r2SCAN+rVV10 gives Se2 Sn1 (space group No. 166) a calculated energy gap of 0.72 eV. In experiments on Se2 Sn1 (P-3m1), the band gap is 1.02 eV.
PBEsol predicts that Cu1 Mo1 O4 (space group No. 125) has an optical reflectivity at a wavelength of 589 nm of 28.39 %, a n(589 nm) of 3.149, an extinction coefficient κ (λ = 589 nm) of 0.614 and a n(193 nm) of 2.016.
PBEsol+U gives Ag1 Gd2 Zn1 (space group No. 123) ((001) plane strained biaxially by +1%) a DOS near E_F (about ±0.2 eV) of 0.708 states/eV per atom, an average electron speed at the Fermi level of 3.640 10⁵ m/s, a spin polarization near E_F of 24.69 % and a maximum atom-resolved spin moment of 7.024 Bohr magnetons.
PET-OMat-S (machine-learned potential) gives Cu1 Mo3 Pt1 Ti1 W2 (space group No. 6) a volume per atom of 15.4 Å^3/atom.
r2SCAN gives Al2 O6 Pb1 Zr1 (space group No. 155) an electron band mass of 1.32 m0.
MACE-MPA-0 (machine-learned potential) predicts that HfV2Te4 (space group Cm) has a formation energy of -0.49 eV per atom.
HSE06 gives Au4 Ge1 Zn4 (space group No. 139) a volume per atom of 16.4 Å^3/atom.
HSE06+D3 gives C6H11NSe5 (space group No. 1) (external pressure of 6 GPa) a volume per atom of 10.3 Å^3/atom.
HSE06 gives Ca1 Cl2 Hg1 O2 Pb1 (space group No. 8) an average Ca-site bond length (3 nearest neighbors) of 2.374 angstrom.
N12 gives Cu1 In1 Ni1 Pd1 (space group No. 47) a volume per atom of 14.1 Å^3/atom.
HSE06 predicts that Ag2AlGaO4 (space group P2/m) has a calculated minimum direct band gap of 2.457 eV.
r2SCAN predicts that In1 O3 Sn1 (space group No. 162) has a volume per atom of 17.2 Å^3/atom.
HSE06 gives Fe1 Na1 O6 Sb2 (space group No. 146) (remark: not the ground state) a net spin moment of 0.50 μ_B/atom.
r2SCAN predicts that Cd4SnSe5 (space group I4/mmm) (+1.5% uniaxial strain along [110]) has a volume per atom of 24.0 Å^3/atom.
MACE-MPA-0 (machine-learned potential) predicts that Mn2GaS4 (space group Fd-3m) (remark: not the ground state; without LO-TO splitting) has a highest-frequency Γ mode without LO–TO splitting of 323 1/cm.
r2SCAN predicts that Co6 Ir3 Mo1 Nb2 (space group No. 47) (+2.4% equibiaxial strain in (001), other strain components zero) (remark: doubtful) has an E_strain of 23.72 meV per atom and a mean biaxial stress (tension positive) of 11.47 GPa.
HSE06 gives KNbO3 (space group Pm-3m) (+0.5% uniaxial strain along [001]) an optical absorption threshold at 10 per micron of 3.713 eV, an optical reflectivity at a wavelength of 589 nm of 15.12 %, a n(589 nm) of 2.273, an extinction coefficient κ (λ = 589 nm) of 0.000 and a n(193 nm) of 2.128. In experiments on unstrained KNbO3 (Amm2), the refractive index is 2.33 (at 633 nm).
rev-vdW-DF2 gives S2 Se2 Sn1 Zr1 (space group No. 156) ((0001) plane strained biaxially by +1.2%) a direction-averaged hole mass m_h (harmonic mean) of 0.604 m0, an E_strain of 2.803 meV per atom and a mean biaxial stress (tension positive) of 1.577 GPa.
PET-OMat-S (machine-learned potential) gives Fe1 Si2 Zr2 (space group No. 12) (-0.5% [001] uniaxial strain) a volume per atom of 16.1 Å^3/atom.
rVV10 predicts that C7H8S (space group No. 4) has a volume per atom of 10.2 Å^3/atom.
r2SCAN predicts that CsSrH3 (space group Pm-3m) (+2% uniaxial strain along [001]) has a minimum optical phonon frequency ω_min at the Γ point (imaginary modes negative) of 65.20 1/cm.
rVV10 predicts that Br1 F1 Pb1 (space group No. 63) has a calculated energy gap of 2.79 eV.
r2SCAN gives ordered HfSn0.5Ge0.5O4 (space group No. 59) a direction-averaged hole mass m_h (harmonic mean) of 1.700 m0 and a total-energy difference E − E(ordered Immm) of 24.82 meV per atom.
BEEF-vdW gives Al2 Cr1 Ir2 Ni1 Ti2 (space group No. 115) a volume per atom of 13.9 Å^3/atom.
PBEsol gives Hf2 Mn1 (space group No. 139) (using the Ta2Mn cell parameters) an elastic stiffness c13 of 149.5 GPa, an elastic stiffness c33 of 315.4 GPa, an elastic stiffness c44 of 46.57 GPa, a Hill-averaged Poisson ratio of 0.363, a longitudinal wave velocity of the polycrystalline aggregate of 4.408 km/s and a speed of sound (shear waves, polycrystal) of 2.046 km/s.
PBEsol predicts that Ba3 Co1 Fe2 La6 (space group No. 162) has a bulk modulus B_0 of 22 GPa.
rev-vdW-DF2 predicts that orpiment (As2S3) (-3.6% [001] uniaxial strain) has a direction-averaged hole mass m_h (harmonic mean) of 0.824 m0, an E_strain of 8.526 meV per atom and a tension-positive uniaxial stress of -3.204 GPa.
LDA gives Ag1 Fe1 O4 (space group No. 82) (+1.6% equibiaxial strain in (100), other strain components zero) a net spin moment of 0.15 μ_B/atom.
PBEsol gives Cs2AgInCl6 double perovskite (remark: doubtful) a static ε_r of 9.9.
SevenNet-0 (machine-learned potential) predicts that RbPtO6I (space group P-31m) has a volume per atom of 17.7 Å^3/atom.
LAK gives RbY2TlSe4 (space group P-6m2) (-1% biaxial strain in the (11-20) plane) (remark: doubtful) an electron band mass of 0.76 m0.
HISS+SOC predicts that ordered Ta0.5Nb0.5WCo4 (space group No. 156) has a DOS near E_F (about ±0.4 eV) of 0.628 states/eV per atom.